Crystal & System & Method & Remark & Result \\
\hline
0.25 ML O(hcp)/Ru(0001) in the (2×2) phase & reaction MoOCl4 → MoCl4* + O*, cell footprint 1.01 nm² & rev-vdW-DF2//r²SCAN+rVV10 & not checked against measurements & ΔE, separated reactants → adsorbed products -2.58 eV \\
*SiHF$_2$ → *SiHF + *F over Mo(111) & - & rev-vdW-DF2 & not checked against measurements & ΔE$_r$ (each adsorbed species calculated separately) -0.09 eV \\